{"compound": "InSc2S", "space_group": "R-3m, rhombohedral", "method": "PET-MAD-S 1.6 (machine-learned potential)", "lowest zone-center optical phonon frequency (negative if imaginary) [1/cm]": 107.4}
{"compound": "ordered PtIn0.75Al0.25", "space_group": "I4/mmm, tetragonal", "method": "PET-OMAD-S (machine-learned potential)", "lowest zone-center optical phonon frequency (negative if imaginary) [1/cm]": 34.62}
{"compound": "Hg2Zn2STe3", "space_group": "R3m", "method": "Stillinger-Weber (force field)", "lowest zone-center optical phonon frequency (negative if imaginary) [1/cm]": 29.77}
{"compound": "ZrTeFI", "space_group": "R3m, rhombohedral", "method": "rVV10", "lowest zone-center optical phonon frequency (negative if imaginary) [1/cm]": 73.78}
{"compound": "Zr3CdC2", "space_group": "P63/mmc, hexagonal", "method": "PET-OMat-S (machine-learned potential)", "lowest zone-center optical phonon frequency (negative if imaginary) [1/cm]": 32.26}
{"compound": "PdCo3", "space_group": "P-6m2, hexagonal", "method": "PET-OMat-S (machine-learned potential)", "lowest zone-center optical phonon frequency (negative if imaginary) [1/cm]": 90.50}
{"compound": "IrNiCuAl", "space_group": "Pmmm", "method": "PET-OMat-S (machine-learned potential)", "lowest zone-center optical phonon frequency (negative if imaginary) [1/cm]": 122.9}
{"compound": "HfK2Cs2S4", "space_group": "C222, orthorhombic", "method": "PET-MAD-S 1.6 (machine-learned potential)", "lowest zone-center optical phonon frequency (negative if imaginary) [1/cm]": -26.60}
{"compound": "Co5Ni2RhRu2", "space_group": "R-3m, rhombohedral", "method": "SevenNet-l3i5 (machine-learned potential)", "lowest zone-center optical phonon frequency (negative if imaginary) [1/cm]": 61.64}
{"compound": "C12H4I4O2S4", "space_group": "P-1, triclinic", "system": "at 8 GPa", "method": "r²SCAN+rVV10", "lowest zone-center optical phonon frequency (negative if imaginary) [1/cm]": 58.90}
{"compound": "Pb2SeTe", "space_group": "P4/mmm", "method": "DFT (r2SCAN)", "lowest zone-center optical phonon frequency (negative if imaginary) [1/cm]": -49.35}
{"compound": "Ba2Pt6Si", "space_group": "C2/m", "method": "PET-OMat-S (machine-learned potential)", "lowest zone-center optical phonon frequency (negative if imaginary) [1/cm]": 50.92}
{"compound": "VCsCl6", "space_group": "C2/m, monoclinic", "method": "HISS", "lowest zone-center optical phonon frequency (negative if imaginary) [1/cm]": 26.69}
{"compound": "Al2Ni3PdZr2", "space_group": "P3m1, trigonal", "method": "EAM (force field)", "lowest zone-center optical phonon frequency (negative if imaginary) [1/cm]": 82.84}
{"compound": "SnCuAu2", "space_group": "Fm-3m, cubic", "system": "at 4 GPa", "method": "PET-OMat-S (machine-learned potential)", "lowest zone-center optical phonon frequency (negative if imaginary) [1/cm]": 80.51}
{"compound": "RbH2I", "space_group": "Pmmn, orthorhombic", "method": "rev-vdW-DF2", "lowest zone-center optical phonon frequency (negative if imaginary) [1/cm]": -198.2}